First-principles data

hybrid DFT (HSE06) gives Al on Si's site next to F on O's site in α-quartz SiO2 (P3221) (charge +1, spin 1/2, about C1 symmetry, nucleus: O with 2 Si at 1.60 to 1.63 Å, 2.53 Å from the atom with the most spin) (remark: HSE06, which gave the structure, may spread the hole too far) a principal ¹⁷O hyperfine value (smallest in size) of 4.29 MHz, a principal ¹⁷O hyperfine value (middle in size) of 4.39 MHz, a principal ¹⁷O hyperfine value (largest in size) of -41.3 MHz and a core-polarization part of the isotropic ¹⁷O hyperfine coupling of 12.6 MHz.

hybrid DFT (HSE06) predicts that As on Hf's site in monoclinic HfO2 (P21/c) (charge -2, spin 1/2, about C1 symmetry, nucleus: O with 3 Hf at 2.05 to 2.15 Å, 2.95 Å from the atom with the most spin) (remark: this charge is never the stable one) has a principal ¹⁷O hyperfine value (smallest in size) of -10.4 MHz, a principal ¹⁷O hyperfine value (middle in size) of -10.5 MHz, a principal ¹⁷O hyperfine value (largest in size) of -16.0 MHz and a core-polarization part of the isotropic ¹⁷O hyperfine coupling of 1.16 MHz.